{"formula": "InGaZnO4 (amorphous)", "case": "O atom (bonded to 2 In, 1 Ga and 1 Zn; 2.76 Å from the defect) at an O vacancy holding one H (charge +1; as H on metal; the missing O was bonded to 2 Ga and 1 Zn; nearest metals Ga at 1.8 Å, Zn at 2.0 Å, Ga at 2.8 Å, In at 2.9 Å and In at 3.4 Å)", "xc": "DFT (r2SCAN)", "remark": "such values missed their lab check; a learned potential made the glass; includes a lasting rearrangement of the glass; the sign means little, as η is near 1", "¹⁷O quadrupolar coupling constant C_Q [MHz]": -3.04, "quadrupole asymmetry parameter η": 0.95}
{"formula": "atomic F adsorbed on amorphous HfO2 with 6.7 F per nm²", "case": "at an adsorbate coverage of 0.84 per square nanometre", "xc": "r²SCAN+rVV10", "remark": "one small patch, and a learned potential made the glass; the surface is metastable, as it has a lower form", "distortion energy of the surface on adsorption [eV]": 2.00, "interaction energy between the deformed adsorbate and the deformed surface [eV]": -4.91, "ΔEc,nl on adsorption (nonlocal dispersion term) [eV]": -0.06, "ΔE_ZPE on adsorption [eV]": 0.05, "harmonic wavenumber of the highest-frequency adsorbate mode [cm^-1]": 565}
{"formula": "pristine α-Al2O3(0001)", "case": "ordered monolayer of the thiol C11H25NS (R-SH → RS* + H*, R = 11-aminoundecyl, H* on a surface anion)", "xc": "BEEF-vdW on rev-vdW-DF2 geometries", "remark": "this kind of calculation missed its lab check", "grafting density σ with minimum energy per molecule (σ = 2.56, 3.41 or 5.11) [molecules/nm²]": 3.41}
{"formula": "loss of one F atom from adsorbed CF4 to the Cu(111) surface, leaving CF3* and F*", "xc": "harmonic transition-state theory on RPBE//rev-vdW-DF2", "decadic logarithm of the forward rate coefficient in s⁻¹ at 200 °C": -6.9, "decadic logarithm of the forward rate coefficient in s⁻¹ at 300 °C": -3.3, "decadic logarithm of the forward rate coefficient in s⁻¹ at 400 °C": -0.7, "log10 of the backward rate constant in site⁻¹ s⁻¹ at 300 °C and unit coverages": 2.9, "log10 of the reactive sticking coefficient at 300 °C": -18.8}
{"formula": "B4C", "sg": "Cm", "case": "interstitial Ti", "xc": "DD-RSH-CAM", "remark": "a lower state may be missing; less sure for a partly filled d or f shell; this method missed its lab check", "(0/-) defect level above the top of the valence band [eV]": 2.64, "(0/-) defect level below the bottom of the conduction band [eV]": 1.38, "(-/2-) defect level above the top of the valence band [eV]": 3.47, "(-/2-) defect level below the bottom of the conduction band [eV]": 0.55}
{"formula": "Ti-site co-substituted BaTiO3 perovskite (1 Al + 1 Ta, 8-f.u. cell)", "case": "lowest-energy configuration found, relaxed to zero stress, space group Cm", "xc": "DFT (LDA)", "remark": "not checked against measurements", "calculated band gap [eV]": 1.90}
{"formula": "the reaction CH2NH2* → CH2NH* + H* on Si-terminated CoSi2(111)", "xc": "optB88-vdW//rev-vdW-DF2", "remark": "the same calculation in rev-vdW-DF2 missed its lab check", "Ea from the adsorbed reactant [eV]": 1.06}
{"formula": "CH3CH2C adsorbed on Si-terminated TiSi(210) (axes b < c < a)", "xc": "rev-vdW-DF2", "remark": "this method missed its lab check", "ΔE_form (ref. CH4(g) and H2(g)) [eV]": 2.19}
{"formula": "unimolecular decomposition of SeO3(g) to SeO2(g) and O(g)", "xc": "r²SCAN-D4//ωB97X-D3(BJ)", "remark": "not checked against measurements", "ΔE_diss(0 K) [eV]": 2.23}
{"formula": "alpha-quartz silica", "case": "pair made of C on the Si site and interstitial Cu, defect charge of +1", "xc": "DFT (r2SCAN)", "remark": "such values missed their lab check", "initial-state Si 2p core-level shift (CLS) in binding energy vs. pristine bulk, mean over 2 atoms 3.6 Å from the defect centre [eV]": 1.08, "initial-state Si 2p core-level shift (CLS) in binding energy vs. pristine bulk, mean over 2 atoms 3.7 Å from the defect centre [eV]": 0.94, "initial-state Si 2p BE shift vs. pristine bulk (one atom, 4.1 Å from defect center) [eV]": 1.26}
{"formula": "beta-silicon nitride", "case": "Sc on the Si site, defects of charge -1 at 1×10²⁰ cm⁻³, no scattering by free electrons or holes, mean over crystal directions", "xc": "HSE06 (partly with r²SCAN force constants) + T-matrix and Boltzmann transport", "remark": "the same calculation in r2SCAN missed its lab check on dopants that give free carriers; the defect's scattering is probably a little low; this method makes the pure crystal's conductivity far too high", "lattice thermal conductivity at 300 K with defect scattering from force-constant changes only [W/mK]": 90.6}
{"formula": "interstitial H in amorphous In-Ga-Zn oxide (In:Ga:Zn = 3:1:2)", "case": "168-atom sample no. 7", "xc": "HSE06 (relaxed in HSE06) + transition-state theory with r²SCAN prefactors", "remark": "a learned potential made the glass; the activation energy is too high, to judge by measurements", "log10(D [cm²/s]) (q = +1, T = 100 °C)": -19.2, "log10(D [cm²/s]) (q = +1, T = 200 °C)": -15.2, "log10(D [cm²/s]) (q = +1, T = 300 °C)": -12.7, "log10(D [cm²/s]) (q = +1, T = 400 °C)": -10.9}
{"formula": "pyrrole adsorbed on W(110), with half a layer of O in threefold hollows (2×1)", "case": "coverage 0.88 per nm², intact", "xc": "rev-vdW-DF2", "remark": "not checked against measurements", "adsorption energy (negative if bound) [eV]": -0.81}
{"formula": "clean Mo(110)", "case": "ordered monolayer of the alkyne C20H38 (R-C≡CH → RCC* + ½ H2, R = octadecyl), coverage 4.09 molecules nm⁻², 2 per surface cell", "xc": "BEEF-vdW on rev-vdW-DF2 geometries", "remark": "not checked against measurements", "energy of reaction per attached molecule starting from the unfunctionalised substrate and the gas (negative if downhill) [eV]": -4.20, "Φ_bare [eV]": 4.80}
{"formula": "gaseous TiCl3(NC4H8)", "case": "name: trichloro(pyrrolidino)titanium", "xc": "ωB97M-V without VV10//ωB97X-D3(BJ)", "molecular dipole moment [D]": 4.68}
{"formula": "the gas-phase oxidative addition Rh(acac) + Si2H6 → Rh(SiH3)2(acac)", "case": "acac: acetylacetonate", "xc": "r²SCAN-D4//ωB97X-D3(BJ)", "remark": "the same calculation in ωB97M-V missed its lab check on transition metals' reaction enthalpies; a ground state's spin is unsure; a species has a lower, rearranged form; the bond is only partly broken in the product", "enthalpy of reaction at 298 K [kJ mol⁻¹]": -281.0}
{"formula": "amorphous In-Ga-Zn oxide (In:Ga:Zn = 2:1:2)", "case": "O atom (bonded to 2 In and 1 Zn; to 3 In and 1 Zn without the defect; 3.14 Å from the defect) at interstitial H (charge -1; as H on metal; nearest metals Zn at 1.6 Å, In at 2.1 Å, Zn at 2.5 Å, Ga at 2.5 Å and Zn at 3.2 Å)", "xc": "LAK on r²SCAN geometries", "remark": "such values missed their lab check; a learned potential made the glass; usually not the lowest form at this charge; includes a lasting rearrangement of the glass", "¹⁷O quadrupolar coupling constant C_Q [MHz]": 4.02}
{"formula": "a shorted capacitor of tetragonal (P4mm) BaTiO3 (001) between SrO-ended SrRuO3(001) electrodes", "case": "25 cation planes thick, ending in TiO2, cubic perovskite SrRuO3 strained to fit the film, abrupt single-domain model, at the interface that the polarization points away from", "xc": "r²SCAN+rVV10", "remark": "not checked against measurements", "interfacial Ti–O contact density (Ti in the film, O in the electrode) [per nm²]": 6.4, "minimum d(Ti–O) across the interface (film Ti, electrode O) [Å]": 2.00, "average length of interfacial contacts between Ti atoms of the film and O atoms of the electrode [Å]": 2.00, "interfacial O–Sr contact density (O in the film, Sr in the electrode) [per nm²]": 25.4, "minimum d(O–Sr) across the interface (film O, electrode Sr) [Å]": 2.68, "average length of interfacial contacts between O atoms of the film and Sr atoms of the electrode [Å]": 2.68}
{"formula": "Zn-Hf co-doped wurtzite Al0.67Sc0.33N with 8.33% Zn and 8.33% Hf on the cation sites", "case": "zero stress, single Al24Sc16Hf4Zn4N48 SQS, monodomain state", "xc": "DFT (r2SCAN)", "remark": "not checked against measurements", "elastic stiffness C11 [GPa]": 284, "elastic stiffness C12 [GPa]": 149, "elastic stiffness C13 [GPa]": 133, "elastic stiffness C33 [GPa]": 168, "elastic stiffness C44 [GPa]": 97}
{"formula": "gas-phase dissociative electron attachment e⁻ + HfCp(NMe2) → HfCp + NMe2⁻", "xc": "B2GP-PLYP-D3(BJ)//ωB97X-D3(BJ)", "remark": "not checked against measurements; spin-contaminated", "thermodynamic energy threshold E_thr at 0 K [eV]": 3.51}
{"formula": "clean Ru(0001)", "case": "reaction Ru(chd)(CO)3 → Ru(chd)(CO)2* + CO* (Ru(chd)(CO)3 = tricarbonyl(1,3-cyclohexadiene)ruthenium) at a full inhibitor layer of bis(dimethylamino)dimethylsilane (bound by SiMe2(NMe2)2 → SiC6H17N2* + ½ H2; 1.9 per nm²), less one molecule per cell,, supercell area 1.57 nm², p_gas = 10 Pa", "xc": "transition-state theory on optB88-vdW//r²SCAN+rVV10", "remark": "not checked against measurements; an unconfirmed saddle; the product can fall back, so it assumes a further step that takes 1 s; with estimated vibrations", "log10(r_net / s⁻¹) per site at 150 °C, competing reactions neglected": 3.7, "log10(r_net / s⁻¹) per site at 250 °C, competing reactions neglected": 3.3, "log10(r_net / s⁻¹) per site at 350 °C, competing reactions neglected": 3.1}
{"formula": "the gas-phase ion-pair formation e⁻ + Sb(CF3) → Sb⁺ + CF3⁻ + e⁻", "xc": "PBE0-D3(BJ)//ωB97X-D3(BJ)", "remark": "not checked against measurements; an atom's spin-orbit lowering may be too small", "thermodynamic energy threshold E_thr at 0 K [eV]": 9.23}
{"formula": "clean Pt(111)", "case": "reaction Ru(tmm)(CO)3 → Ru(tmm)(CO)2* + CO* (Ru(tmm)(CO)3 = tricarbonyl(trimethylenemethane)ruthenium), in-plane cell area 1.07 nm²", "xc": "RPBE//r²SCAN+rVV10", "remark": "r2SCAN+rVV10 missed its lab check on barriers; its electronic state is in doubt; the adsorbed molecule has a nearly broken bond", "activation barrier from the adsorbed state [eV]": 0.25}
{"formula": "GaAl7N8", "sg": "Cm, #8", "case": "interstitial H, ordered phase of the alloy", "xc": "DFT (r2SCAN)", "dNN(H–N) at q = +1 [Å]": 1.02, "dNN(H–Al) at q = -1 [Å]": 1.74}